DFT results

WC run on Cd3SrC4N8 (R-3m) (remark: doubtful: it includes the strain energy of another functional's geometry) finished: mixing enthalpy with respect to R-3m CdCN2 and R-3m SrCN2 = 11.79 meV atom⁻¹
WC run on CdSrC2N4 (P2/m) (remark: doubtful: it includes the strain energy of another functional's geometry) finished: mixing enthalpy with respect to R-3m CdCN2 and R-3m SrCN2 = 18.29 meV atom⁻¹